First-principles data

Formula & Symmetry & Theory & Remark & E$_{form}$ [eV/atom] \\
\hline
tetragonal Ag$_{3}$Cu & No. 129 & r2SCAN+SOC & doubtful: it includes the strain energy of another functional's geometry & 0.04 \\